First-principles data

Calculations on substitutional V on the Si site at a perfect 60° dislocation in Si (space group Fd-3m, #227) (Burgers vector 1/2⟨110⟩, line along ⟨110⟩, glide plane (111), core structure: glide set, with a 5/7 ring and its core atoms paired along the line, one defect per 15.4 Å of line) with DFT-r2SCAN yield a distance from V to its nearest atom (at the core, charge 0) of 2.40 Å, a Löwdin charge of V (at the core, charge 0) of 0.59 e, a Hirshfeld moment of V (at the core, charge 0) of 1.06 μB, a distance of its best site from the core's centre (charge 0) of 1.6 Å and an excess Voronoi volume of its best site in the clean core (charge 0) of 2.6 %.